N₂NbTi (001) surface (I4₁/amd), 8.6 Å film by r2SCAN -> density of states within about 0.2 eV of the Fermi level 0.432 states/eV per atom
ordered Si₁.₅Ge₀.₅C (100) surface (I-4m2), 9.8 Å film by MACE-MPA-0 (machine-learned potential) -> surface energy 1.47 J/m2
NiPd₂Pt₅Si₈ (Pm) by PBE -> density of states within about 0.4 eV of the Fermi level 0.281 states/eV per atom
STaTe (001) surface (F-43m), 10.6 Å film by PBE -> ionization energy 4.70 eV
ordered Mg₀.₂₅Hg₀.₅Zn₀.₂₅Te (I-4) by LDA -> calculated band gap 0.47 eV
Ba₃HfO₉Pb₂ (P4/mmm), neutral Hf-on-Ba antisite (site 2 of 2), 30-atom cell by r2SCAN -> density of states within about 0.4 eV of the Fermi level 0.105 states/eV per atom
NiPd (11-20) surface (R-3m), 6.6 Å film by PBEsol -> surface energy 2.06 J/m2
SiPb (P63mc), In substituting for Pb, 1 in 18 by SevenNet-l3i5 (machine-learned potential) -> substitution energy -0.43 eV
AlAsIn₂P₂ (010) surface (Cm), 8.2 Å film by PBE0@PBE -> calculated smallest direct gap 2.833 eV
dibarium nitride (11-20) surface (R-3m), 7.9 Å film by PET-OMat-S (machine-learned potential) -> surface energy 0.11 J/m2
ordered Hf₀.₅Zr₀.₅O₂ (010) surface (Pc), 15.7 Å film by PBEsol -> ionization energy 7.32 eV
stishovite (silicon(IV) oxide) (P4₂/mnm), substitutional F impurity at the O site, 12.5% F by PBEsol (remark: doubtful: the moment doesn't fit the electron count, so bands are partly filled on this k-mesh) -> net spin moment of the cell 0.633 μB, largest spin moment on one atom 0.108 μB
Pt2GeSi (Pmc21), (010) surface, 18.3 Å film by PBE -> mean distance to the nearest neighbour 2.429 Å, distance between the film's outermost nuclei 16.80 Å, shortest distance between two atoms 2.341 Å
HfSnO4 (Cmmm), (010) surface, 3.4 Å film by PBEsol -> surface energy 2.10 J/m2
Fe₆Mn (C2/m) by PBEsol -> density of states within about 0.2 eV of the Fermi level 1.003 states/eV per atom, spin polarisation near the Fermi level 49.13 %, largest spin moment on one atom 2.296 μB
AgBiS (Pnma) by PBE -> lattice constant a 12.52 Å, lattice constant b 4.401 Å, lattice constant c 6.365 Å, density 6.609 g/cm³, mean distance to the nearest neighbour 2.551 Å, shortest distance between two atoms 2.530 Å
La2WO6 (R-3), (11-20) surface, 9.6 Å film by PBE -> ionization energy 5.80 eV
tin(II) oxide (Pmn2₁), 2D slab, 1 layer by r2SCAN+rVV10 -> ionization energy 5.72 eV; vs measured: SnO (P4/nmm): ionisation energy = 4.65 eV (film, p-type, measured in air, photoelectron spectroscopy in air)
HfK₂S₆Sb₂ (10-10) surface (P-3), 11.7 Å film by PBEsol -> surface energy 0.38 J/m2
C54 TiSi2 (Fddd), (001) surface, 4.3 Å film by PBE -> work function 3.97 eV; vs measured: TiSi2 (Fddd): work function = 3.95 eV
wurtzite magnesium monoxide (11-20) surface, 9.9 Å film by rev-vdW-DF2 -> ionization energy 5.90 eV; vs measured: MgO (Fm-3m): ionisation energy = 9.1 eV (UPS)
Bi₃SbTe₆, 2D slab by PBE -> electron affinity 4.46 eV
SbScSe₂Te (R3m), 2D slab, 2 layers by SCAN (remark: doubtful: the gap is so narrow that the bands may be crossed or inverted) -> calculated smallest direct gap 0.029 eV
Mo₂Si₈TaW (Pmmm) by MACE-MPA-0 (machine-learned potential) -> energy of formation -0.46 eV/atom
In3Se2S (Cm) by PET-OMat-S (machine-learned potential) (remark: doubtful: it includes the strain energy of another functional's geometry) -> energy of formation -0.51 eV/atom
HgZnTe2 (R3m) by PET-OMat-S+D3(BJ) (machine-learned potential) -> energy of formation -0.21 eV/atom
AuTl₂ (101) surface (I4/mcm), 8.9 Å film by PBEsol -> density of states within about 0.2 eV of the Fermi level 0.406 states/eV per atom
B3 aluminium arsenide (110) surface, 6.0 Å film by PBE+D3 (remark: doubtful: it includes the strain energy of another functional's geometry) -> surface energy 0.94 J/m2
ordered Al₀.₂₅In₀.₇₅P₀.₂₅As₀.₇₅ (Amm2) by PBEsol -> mean distance from Al to its 4 nearest neighbours 2.484 Å
Mn2As, (100) film, about 7 Å thick, with Cu for the outermost Mn by PBEsol -> mean distance to the nearest neighbour 2.405 Å, height between the outermost atoms 5.573 Å, distance from a replaced site to the nearest atom of the rest of the film 2.438 Å
wurtzite AlN (P63mc), C substituting for N, under -0.5% of biaxial strain in the (0001) plane, 5.56% C by PBEsol -> largest spin moment on one atom 0.278 μB
Al₂Ga₂InN₆Y (Cm) by HSEsol (remark: doubtful: it includes the strain energy of another functional's geometry) -> energy of mixing from InGaAlN3 and YGaAlN3 in the Cm structure 6.138 meV/atom